Calculated properties

When an O atom (bonded to 1 Ga and 3 Zn; 3.02 Å from the defect) at an O vacancy holding one H (charge +1; as H on metal; the missing O was bonded to 1 Ga and 2 Zn; nearest metals Ga at 1.7 Å, Zn at 1.9 Å, Zn at 2.1 Å, Ga at 3.2 Å and Zn at 3.2 Å) in amorphous oxide of Ga and Zn in the atomic ratio 1:5 is calculated with DFT-r2SCAN (remark: such values missed their lab check; a learned potential made the glass), the quadrupole coupling C_Q of ¹⁷O is 3.22 MHz and the field-gradient asymmetry η is 0.79.

We ran r2SCAN+rVV10 with HSE06 band edges on the Pt_Ga defect in GaAlSb2 in P-4m2, no. 115 (ordered structure, atoms exchanged with the bulk elements) (remark: a lower state may be missing; not checked against measurements) and found that its formation energy with Fermi level in mid gap is 1.49 eV and its most stable charge with Fermi level in mid gap is 0.00 e.

When an O atom (bonded to 3 In; 2.94 Å from the defect) at interstitial H (charge -1; as H on metal; nearest metals In at 1.9 Å, In at 2.7 Å, In at 2.9 Å, In at 3.1 Å and In at 3.2 Å) in amorphous In2O3 is calculated with LAK on r2SCAN geometries (remark: such values missed their lab check; a learned potential made the glass; usually not the lowest form at this charge), the quadrupole coupling C_Q of ¹⁷O is 4.02 MHz.

When Co at the [1-10] Σ19 (331) symmetric tilt GB in fcc Cu (on Cu sites, solute coverage 3.59 atoms/nm²) is calculated with LDA + Landauer transport (remark: the same calculation in r2SCAN missed its lab check on pure metals' clean boundaries; the solute hardly binds there; the solute's site lies off the boundary plane; what a magnetic solute adds depends strongly on the functional; may not be converged), the specific resistance of one spin channel alone (spin up) is 0.515 fΩ m² and the specific resistance of one spin channel alone (spin down) is 1.17 fΩ m².

We ran binary-encounter-Bethe (BEB) theory on G0W0 levels//ωB97X-D3(BJ) on gaseous Te(OMe)2 (name: dimethoxotellurium) (remark: not checked against measurements) and found that its total electron-impact ionization cross section at 10 eV is 0.529 Å², its total electron-impact ionization cross section at 12 eV is 1.27 Å², its total electron-impact ionization cross section at 15 eV is 2.84 Å², its total electron-impact ionization cross section at 20 eV is 5.93 Å², its total electron-impact ionization cross section at 30 eV is 10.4 Å² and its total electron-impact ionization cross section at 50 eV is 14.0 Å².

We ran optB88-vdW on rev-vdW-DF2 geometries on an ordered monolayer of the amine C4H11N (R-NH2 → RNH2*, R = butyl) on unmodified silver (111) (areal density 3.97 nm⁻², 2-molecule supercell) (remark: this kind of calculation missed its lab check; such changes were mostly too negative; noisy by about 0.05 eV; not every molecule is bonded to the surface) and found that its change in work function on coating is -1.56 eV.

When aqueous-phase rupture of the Si–O linkage in Si(OH)F2-OSi(OH)3, a cluster mimicking SiO2, by a pair of HF molecules (3 additional explicit water molecules, 1 M preassociated etchant, associative pathway) is calculated with ωB97M-V/SMD//B3LYP-D4 (remark: this method missed its lab check; the change with temperature is unreliable), the Gibbs energy barrier at 80 °C (largest rise from the reactants or any minimum reached first) is 45.1 kJ/mol and the log10 of the Eyring rate per bond in s⁻¹ (80 °C, 1 mol/L of preassociated etchant) is 6.2.

We ran r2SCAN+rVV10 on the band of the O-H stretch of hydrogen-bonded OH bonded to two Al (the higher in wavenumber of 2 such; one mode per cell) at the reacting site before the step O-SiMe3* + Al2Me6 → O-Al2Me5* + SiMe4 (earlier: SiMe3(NMe2) binds at O-H and loses NMe2 as HNMe2) on hydroxylated α-Al2O3(0001) (15.3 bridging OH/nm²) (supercell cross-section 1.4 nm²) (remark: such values missed their lab check in r2SCAN+rVV10; rough for a hydrogen-bonded group) and found that its anharmonic wavenumber (Morse estimate) is 3666 cm-1.

We ran r2SCAN+rVV10 on W(CO)6 on clean Pd(111) (undissociated, 0.95 molecules/nm²) (remark: at best metastable, as a reacted form is lower in r2SCAN+rVV10) and found that its deformation energy of the surface is 0.23 eV, its deformation energy of the adsorbate is 2.64 eV, its interaction energy of the deformed adsorbate and surface is -5.64 eV and its nonlocal dispersion term of the adsorption energy is -0.98 eV.

When the band of the symmetric W-F stretch of F bonded to Ru and W (one mode per cell) at the reacting site after the step WF5* → WF4* + F* (earlier: WF6 dissociates at its bond to F) on Ru(0001) (clean) (supercell cross-section 1.0 nm²) is calculated with DFT-PBEsol (remark: the product may have lower forms), the mean length of the stretching bonds is 1.937 Å.

We ran DFT-r2SCAN on an additional copper atom in the amorphous NbN matrix (initially placed in the largest voids and relaxed, averaged over sites) (remark: this method missed its lab check; a learned potential made the glass; an estimate, as the glass settled further at some sites; the glass settled further at some sites; single hops understate the barrier to diffusion) and found that its solution energy at the easiest hop's saddle (against bulk Cu) is 2.86 eV.

When F on O's site in amorphous Ga2O3 is calculated with DFT-r2SCAN (remark: a learned potential made the glass; not checked against measurements), the standard deviation over sites of the Fermi level, counted upwards from the conduction band minimum, at which the ion takes two electrons and parts into a neutral O vacancy and a distant ion (charge +1) is 0.22 eV.

We ran ωB97X-D3(BJ) on the entrance-channel complex of the protolysis PtF6(g) + CH3C(O)OH(g) → Pt(CH3C(O)O)F5(g) + HF(g) (spin multiplicity 3) and found that its Pt-F distance (bond that the reaction breaks) is 2.02 Å, its Pt-F Mayer bond order (bond that the reaction breaks) is 0.43, its H-O distance (bond that the reaction breaks) is 1.16 Å, its H-O Mayer bond order (bond that the reaction breaks) is 0.56, its Pt-O distance (bond that the reaction forms) is 3.72 Å and its Pt-O Mayer bond order (bond that the reaction forms) is 0.00.

When the reaction Al-O + NH3 → Al-NH2 + H-O of one molecule with one Al-O bond in a-Al2SiO5 (at a typical 1.8 Å Al–O bond (attacked Al with CN = 4 to O, leaving O bound to 1 Si + 2 Al, angles 92° and 138° to the bond), final state) is calculated with r2SCAN+rVV10 (remark: a learned potential made the glass; other bonds change too), the distance from the attacked Al to the leaving O is 2.48 Å, the distance from the attacked Al to the molecule's N is 1.91 Å, the distance from the molecule's N to the transferred H is 3.38 Å and the distance from the leaving O to the transferred H is 0.99 Å.

We ran DFT-r2SCAN on NbAl3 in I4/mmm, no. 139 (D0₂₂, shear (001)/[110], all other stress components relaxed) and found that its stiffness of the softest long-wavelength acoustic wave (at 14% shear strain) is 50.3 GPa and its stiffness of the softest long-wavelength acoustic wave (at 17.5% shear strain) is 39.6 GPa.

When SiHCl3* → SiHCl2* + Cl* on Nb-precovered, Si-terminated NbSi2(10-12) (16.9 Nb/nm²) (cell cross-section 1.53 nm^2) is calculated with harmonic transition-state theory on rev-vdW-DF2 (remark: this method missed its lab check on clean surfaces' barriers; the surface itself rearranges; counts from the reactant's rearranged layer; the layer is metastable; the path may rise further; only an estimate, as no saddle converged; may be too fast, as any rise to the separated fragments isn't counted; a reactant or product has no intact minimum), the log10 of the reaction probability per collision from the gas (300 °C) is 0.0.